Calculated properties

crystal & space group & functional & bulk modulus [GPa] \\
\hline
AuBa$_2$P & Fm-3m, cubic & DFT-PBEsol & 44 \\
S$_2$SeTeZn$_4$ & P-4m2, tetragonal & PET-MAD-S 1.6 (machine-learned potential) & 63 \\
TaW$_3$ & Immm, orthorhombic & hybrid DFT (HSE06) & 298 \\
GeMo$_2$Si$_3$ & Cm, monoclinic & DFT-PBEsol & 209 \\
Sc2SnTe & R3m & PET-MAD-S 1.6 (machine-learned potential) & 57 \\
AuCa$_2$P & Fm-3m, cubic & DFT (r2SCAN) & 59 \\
PtS$_3$Se$_3$Zr$_2$ & P3m1, trigonal & HSE06+D3(BJ) & 51 \\
NaS$_2$Sc & R3m, rhombohedral & DFT-PBEsol & 55 \\